First-principles data

crystal, symmetry, system, functional, remark, result
Br4CaK2, C2/m, -, r²SCAN, -, formation energy -2.23 eV/atom
huntite-type B4Fe3LaO12, -, -, PBEsol+U, not the ground state, calculated widest gap in the density of states around E_F 1.945 eV; calculated HOMO-LUMO energy gap ΔE_HL 1.945 eV
cubic Al3Ti, -, "Na substituting for Ti (Na_Ti), substitution level 1/8", r²SCAN, -, density of states within about 0.4 eV of the Fermi energy 0.452 states/eV per atom
Ni6TaZn, P4/mmm, -, r²SCAN, -, unit cell dimension a 3.609 Å; unit-cell parameter c 7.038 Å